1. La2NiPt3In2 (P3m1, trigonal): r2SCAN (remark: metallic, and in good metals electrons carry most of the heat) bulk over shear modulus 2.49, longitudinal sound speed 3.34 km/s, transverse sound speed 1.71 km/s, mean sound speed 1.91 km/s, Debye temperature 204 K, minimum lattice thermal conductivity 0.48 W/(m K)
2. ReTc2Se4 (P1, triclinic): r2SCAN volume 21.2 Å³ per atom
3. MgTa3Ru4 (I4/mmm): r2SCAN volume 15.3 Å³ per atom
4. Ba3Ta2S8 (P2/m): r2SCAN+rVV10 mean electron effective mass 0.53 electron masses
5. Ti3O5 (Cmc21, orthorhombic): r2SCAN+U shifted to the HSE06 gap calculated onset above band gap 0.24 eV, onset of direct absorption at 10 per μm 1.94 eV, direct absorption at 589 nm 29 per μm, efficiency of an ideal solar cell 0.5 μm thick by direct absorption 24.7 %
6. C22H32CuF2N4O6 (P-1): HSE06 sizes of the largest moments within atomic spheres (Cu) 0.70 μB
7. CaCuGe2O6 (C2/c, monoclinic): r2SCAN nearest neighbours (Ge–O) 1.72 Å, nearest neighbours (Cu–O) 1.94 Å, nearest neighbours (Ca–O) 2.34 Å
8. Cr3Mn3B4 (Amm2, orthorhombic): r2SCAN plasma frequency 1.85 eV, rms Fermi velocity 1.89 ×10⁵ m/s, resistivity times mean free path 30.2 ×10⁻¹⁶ Ω m², lowest plasma frequency 1.83 eV, highest plasma frequency 1.88 eV, resistivity times mean free path along best axis 28.5 ×10⁻¹⁶ Ω m²
9. Pb2InTaO6 (C2/m, monoclinic): r2SCAN energy above hull 38 meV/atom, cohesive energy 5.37 eV/atom, density 9.79 g/cm³, formation energy with spin-orbit coupling -2.001 eV/atom
10. V4W5Mo2 (C2/m, monoclinic): r2SCAN unscreened plasma energy of free electrons 5.80 eV, least unscreened plasma energy over polarisations 5.01 eV, lowest plasmon 10.84 eV, plasmonic quality −ε1/ε2 at 633 nm 0.05, sunlight absorbed by an opaque piece 35 %, daylight through a 10 nm film 18 %
11. BiScTeO6 (P-31c, trigonal): r2SCAN distance to the next valence band 1.02 eV
12. ScTi3N4 (Cmmm, orthorhombic): r2SCAN permittivity at 633 nm (ε1) -5.1, permittivity at 633 nm (ε2) 2.2
13. Ag2HgOCl2 (Cmc21): r2SCAN hole mass (along a) 1.5 m_e, hole mass (along c) 2.6 m_e, hole mass (along b) 3.3 m_e
14. Rb2NpI2Br4 (C2/m): r2SCAN+rVV10 mean electron effective mass 20.00 electron masses
15. VCo2Zn (Fm-3m, cubic): r2SCAN states at the Fermi level per eV per atom of its element (V 3d) 0.54, states at the Fermi level per eV per atom of its element (Co 3d) 0.32, states at the Fermi level per eV per atom of its element (Zn 3d) 0.013
16. Cu2ZnIrO6 (R3): HSE06 sizes of the largest moments within atomic spheres (Cu) 1.01 μB, sizes of the largest moments within atomic spheres (Ir) 0.64 μB